Computed values

compound, space group, system, measured, method, remark, surface energy [J/m2]
(001) rock salt ZrC surface, -, film thickness 9.4 Å, ZrC (Fm-3m): mean surface energy = 0.9 J/m², PET-OMat-S (machine-learned potential), -, 1.58
(100) orthorhombic PtNiSi2 surface, Pmn21, film thickness 3.5 Å, -, SevenNet-0 (machine-learned potential), -, 1.07
SnSiO4, Pmn21, "(100) surface, 4.5 Å film", -, RPBE, doubtful: it includes the strain energy of another functional's geometry, 1.22
In5N4As, Imm2, "(100) surface, 7.3 Å film", -, r²SCAN, doubtful: it includes the strain energy of another functional's geometry, 1.00